amorphous SiO2 with 4.1×10¹⁴ OH/cm², reaction PH2(tBu) → C4H10P* + H* (by P-H scission, with the H going to the surface's O, opening one of the surface's Si-O bonds; PH2(tBu) = (tert-butyl)phosphine), lateral cell area 1.45 nm², under 10 Pa of gas | transition-state theory on ωB97M-V//r2SCAN+rVV10 (remark: r2SCAN+rVV10 missed its lab check on sticking probabilities; a lower path may exist; one patch of a glass that a learned potential made; the product can fall back, so it assumes a further step that takes 1 s; the slab has a lower form; with estimated vibrations) | log10 of the site-normalized net reaction rate in s⁻¹ at 150 °C, with competing channels neglected -24.6 | log10 of the site-normalized net reaction rate in s⁻¹ at 250 °C, with competing channels neglected -20.5 | log10 of the site-normalized net reaction rate in s⁻¹ at 350 °C, with competing channels neglected -19.3 | log10 of the site-normalized net reaction rate in s⁻¹ at 450 °C, with competing channels neglected -18.6
amorphous HfO2 with 6.7×10¹⁴ OH/cm², reaction O-H* + HfI4 → O-HfI3* + HI at a full inhibitor layer of acetylacetone (enol) (bound by Hacac + OH* → C5H7O2* + H2O; 3.3 per nm²), less one molecule per cell,, lateral cell area 1.19 nm², under 10 Pa of gas | transition-state theory on r2SCAN+rVV10 (remark: not checked against measurements; an unconfirmed saddle; one patch of a glass that a learned potential made; the separated products may be too high; with estimated vibrations) | log10 of the site-normalized net reaction rate in s⁻¹ at 150 °C, with competing channels neglected -1.6 | log10 of the site-normalized net reaction rate in s⁻¹ at 250 °C, with competing channels neglected 0.1 | log10 of the site-normalized net reaction rate in s⁻¹ at 350 °C, with competing channels neglected -0.2
bare Ru(0001), reaction AlMe2(OiPr) → AlMe(OiPr)* + Me* (AlMe2(OiPr) = isopropoxodimethylaluminium) at a full inhibitor layer of acetylacetone (enol) (bound by Hacac → C5H7O2* + ½ H2; 2.5 per nm²), 1.57 nm² cell, gas at 10 Pa | transition-state theory on rev-vdW-DF2//r2SCAN+rVV10 (remark: not checked against measurements; the inhibitors move aside, over an unknown barrier; the product can fall back, so it assumes a further step that takes 1 s; with estimated vibrations) | log10 of the site-normalized net reaction rate in s⁻¹ at 150 °C, with competing channels neglected -6.4 | log10 of the site-normalized net reaction rate in s⁻¹ at 250 °C, with competing channels neglected -8.0 | log10 of the site-normalized net reaction rate in s⁻¹ at 350 °C, with competing channels neglected -9.2
bare W(110), reaction Ru(EtCp)(dmpd) → Ru(dmpd)* + EtCp* (Ru(EtCp)(dmpd) = (2,4-dimethylpentadienyl)(ethylcyclopentadienyl)ruthenium), 1.13 nm² cell, gas at 10 Pa | transition-state theory on rev-vdW-DF2//r2SCAN+rVV10 (remark: this method missed its lab check on sticking probabilities; a higher saddle may lie on the way; crowded by its periodic images; the adsorbed molecule has a nearly broken bond; the saddle may be that of another motion) | log10 of the site-normalized net reaction rate in s⁻¹ at 150 °C, with competing channels neglected 1.8 | log10 of the site-normalized net reaction rate in s⁻¹ at 250 °C, with competing channels neglected 3.9 | log10 of the site-normalized net reaction rate in s⁻¹ at 350 °C, with competing channels neglected 4.0 | log10 of the site-normalized net reaction rate in s⁻¹ at 450 °C, with competing channels neglected 3.8
Mo (110), bare, reaction GaMe3 → GaMe2* + Me* (GaMe3 = trimethylgallium) at a full inhibitor layer of (dimethylamino)trimethylsilane (bound by SiMe3(NMe2) → SiC5H14N* + ½ H2; 2.0 per nm²), lateral cell area 1.54 nm², under 10 Pa of gas | transition-state theory on r2SCAN+rVV10 (remark: not checked against measurements; from a constrained structure, not a true saddle; the inhibitors move aside, over an unknown barrier; the product can fall back, so it assumes a further step that takes 1 s; the top may be a constrained point on the way into the layer; with estimated vibrations) | log10 of the site-normalized net reaction rate in s⁻¹ at 150 °C, with competing channels neglected 3.7 | log10 of the site-normalized net reaction rate in s⁻¹ at 250 °C, with competing channels neglected 3.0 | log10 of the site-normalized net reaction rate in s⁻¹ at 350 °C, with competing channels neglected 1.2
TiN(100) (clean surface), reaction Hf(NMe2)4 → C8H23HfN4* + H* (by C-H scission, on the surface's metal atoms; Hf(NMe2)4 = tetrakis(dimethylamido)hafnium) at a full inhibitor layer of pyridine (bound by pyridine → C5H4N* + ½ H2; 4.5 per nm²), less one molecule per cell,, lateral cell area 1.78 nm², under 10 Pa of gas | transition-state theory on optB88-vdW//r2SCAN+rVV10 (remark: not checked against measurements; a higher saddle may lie on the way; assumes that the H is carried off; its electronic state is in doubt; with estimated vibrations) | log10 of the site-normalized net reaction rate in s⁻¹ at 150 °C, with competing channels neglected -24.7 | log10 of the site-normalized net reaction rate in s⁻¹ at 250 °C, with competing channels neglected -21.4 | log10 of the site-normalized net reaction rate in s⁻¹ at 350 °C, with competing channels neglected -19.2
amorphous Al2O3 with 7.2 OH per nm², reaction Mo(CO)6 → Mo(CO)5* + CO at a full inhibitor layer of methanethiol (bound by MeSH + OH* → CH3S* + H2O; 4.5 per nm²), 1.11 nm² cell, gas at 10 Pa | transition-state theory on ωB97M-V//r2SCAN+rVV10 (remark: not checked against measurements; from a constrained structure, not a true saddle; one patch of a glass that a learned potential made; the slab has a lower form; with estimated vibrations) | log10 of the site-normalized net reaction rate in s⁻¹ at 150 °C, with competing channels neglected -25.9 | log10 of the site-normalized net reaction rate in s⁻¹ at 250 °C, with competing channels neglected -20.9 | log10 of the site-normalized net reaction rate in s⁻¹ at 350 °C, with competing channels neglected -17.5
amorphous Si3N4 with 4.3 NH2 and 4.3 NH per nm², reaction N-H* + Hf(NMe2)4 → N-Hf(NMe2)3* + HNMe2 (Hf(NMe2)4 = tetrakis(dimethylamido)hafnium) at a full inhibitor layer of pivalic acid (bound by tBuCOOH + NH2* → C5H9O2* + NH3; 3.4 per nm²), 1.16 nm² cell, gas at 10 Pa | transition-state theory on HSE06-D3(BJ)//r2SCAN+rVV10 (remark: not checked against measurements; from a constrained structure, not a true saddle; its edge-sharing tetrahedra may be unusually reactive; one patch of a glass that a learned potential made; the final products' energy is unknown; the slab has a lower form; with estimated vibrations) | log10 of the site-normalized net reaction rate in s⁻¹ at 150 °C, with competing channels neglected -112.7 | log10 of the site-normalized net reaction rate in s⁻¹ at 250 °C, with competing channels neglected -92.5 | log10 of the site-normalized net reaction rate in s⁻¹ at 350 °C, with competing channels neglected -78.7
Cu2O(100) model of the Cu native oxide, with 5.6 bridging OH sites per nm², reaction Hf(NMe2)4 → Hf(NMe2)3* + NMe2* (Hf(NMe2)4 = tetrakis(dimethylamido)hafnium) at a full inhibitor layer of bis(dimethylamino)dimethylsilane (bound by SiMe2(NMe2)2 + H* → SiC4H12N* + C2H7N; 1.4 per nm²), less one molecule per cell,, lateral cell area 1.43 nm², under 10 Pa of gas | transition-state theory on HSE06-D3(BJ)//r2SCAN+rVV10 (remark: not checked against measurements; from a constrained structure, not a true saddle; in the adsorbed product the ligand only bridges to the surface; the product can fall back, so it assumes a further step that takes 1 s; with estimated vibrations) | log10 of the site-normalized net reaction rate in s⁻¹ at 150 °C, with competing channels neglected -1.9 | log10 of the site-normalized net reaction rate in s⁻¹ at 250 °C, with competing channels neglected -4.8 | log10 of the site-normalized net reaction rate in s⁻¹ at 350 °C, with competing channels neglected -7.0
Cu (111), bare, reaction HfCl4 → HfCl3* + Cl* at a full inhibitor layer of butyl(dimethylamino)dimethylsilane (bound by SiMe2(nBu)(NMe2) → SiC8H20N* + ½ H2; 1.3 per nm²), less one molecule per cell,, lateral cell area 1.48 nm², under 10 Pa of gas | transition-state theory on optB88-vdW//r2SCAN+rVV10 (remark: not checked against measurements; the product can fall back, so it assumes a further step that takes 1 s; with estimated vibrations) | log10 of the site-normalized net reaction rate in s⁻¹ at 150 °C, with competing channels neglected -0.4 | log10 of the site-normalized net reaction rate in s⁻¹ at 250 °C, with competing channels neglected -2.1 | log10 of the site-normalized net reaction rate in s⁻¹ at 350 °C, with competing channels neglected -3.7
bare C54-phase TiSi2(001), reaction Ru(tmm)(CO)3 → Ru(CO)3* + tmm* (Ru(tmm)(CO)3 = tricarbonyl(trimethylenemethane)ruthenium) at a full inhibitor layer of pyridine (bound by pyridine → C5H4N* + H*; 3.8 per nm²), less one molecule per cell,, lateral cell area 1.57 nm², under 10 Pa of gas | transition-state theory on r2SCAN+rVV10 (remark: not checked against measurements; an upper limit; from a constrained structure, not a true saddle; the final products' energy is unknown; the inhibitors move aside, over an unknown barrier; the slab has a lower form; the true top may be higher; with estimated vibrations) | log10 of the site-normalized net reaction rate in s⁻¹ at 150 °C, with competing channels neglected -18.6 | log10 of the site-normalized net reaction rate in s⁻¹ at 250 °C, with competing channels neglected -15.5 | log10 of the site-normalized net reaction rate in s⁻¹ at 350 °C, with competing channels neglected -13.3
Si(100)-(2×1), with one H on each dimer atom, reaction SnCl4 → SnCl3* + Cl* (opening one of the surface's Si-Si bonds), 1.18 nm² cell, gas at 10 Pa | transition-state theory on ωB97M-V//r2SCAN+rVV10 (remark: r2SCAN+rVV10 missed its lab check on sticking probabilities; other bonds change too; with estimated vibrations) | log10 of the site-normalized net reaction rate in s⁻¹ at 150 °C, with competing channels neglected -12.1 | log10 of the site-normalized net reaction rate in s⁻¹ at 250 °C, with competing channels neglected -9.7 | log10 of the site-normalized net reaction rate in s⁻¹ at 350 °C, with competing channels neglected -8.1 | log10 of the site-normalized net reaction rate in s⁻¹ at 450 °C, with competing channels neglected -6.9
amorphous WO3 with 4.1 OH per nm² (a model of tungsten's native oxide), reaction SiMe3(NMe2) → SiC5H15N(H)* (in which the surface's O-H bond parts, with what it took from the surface in brackets; SiMe3(NMe2) = (dimethylamino)trimethylsilane), 1.46 nm² cell, gas at 10 Pa | transition-state theory on HSE06-D3(BJ)//r2SCAN+rVV10 (remark: r2SCAN+rVV10 missed its lab check on sticking probabilities; no saddle was found; one patch of a glass that a learned potential made; the product can fall back, so it assumes a further step that takes 1 s) | log10 of the site-normalized net reaction rate in s⁻¹ at 150 °C, with competing channels neglected 4.4 | log10 of the site-normalized net reaction rate in s⁻¹ at 250 °C, with competing channels neglected 2.6 | log10 of the site-normalized net reaction rate in s⁻¹ at 350 °C, with competing channels neglected -0.1 | log10 of the site-normalized net reaction rate in s⁻¹ at 450 °C, with competing channels neglected -2.1